Simulation summary

monoclinic hafnium oxide [P2_1/c], defect pair of O-site N and Hf-site In, charge +1, spin 1/2, on the O site with 3 Hf at a mean 2.08 Å, about C1 symmetry, nucleus: In with 6 O at 2.09 to 2.31 Å, part of the defect, 3.1 Å from the atom with the most spin
functional: hybrid DFT (HSE06)
remark: the isotropic part lacks core polarization
smallest-magnitude principal value of the ¹¹⁵In hyperfine tensor: 0.98 MHz
intermediate-magnitude principal value of the ¹¹⁵In hyperfine tensor: 1.15 MHz
largest-magnitude principal value of the ¹¹⁵In hyperfine tensor: 2.41 MHz

molybdenum (Mo) [Im-3m], randomly placed Cr atoms on Mo sites, c = 25.0/100 per lattice site, FM starting guess, static ions, averaged over current directions
functional: r2SCAN + Kubo-Greenwood on PBEsol geometries
remark: over 15% unsure, as the sampled cells differ; functionals differ widely on it; from only two cells; some moments ended antiparallel, which may not be the lowest order; this functional tends to overestimate metals' moments
single-spin-channel residual resistivity ρ0 (spin parallel to the initial magnetisation): 15 μΩ·cm
spin-resolved residual resistivity for spin opposite to the starting magnetization: 11 μΩ·cm